compound & space group & method & theoretical band gap [eV] \\
\hline
Hg15Cd16OsO16Se16 & P1 & hybrid DFT (HSE06) & 0.00 \\
Ta$_3$CuO$_8$ & P2$_1$/c & hybrid DFT (HSE06) & 2.26 \\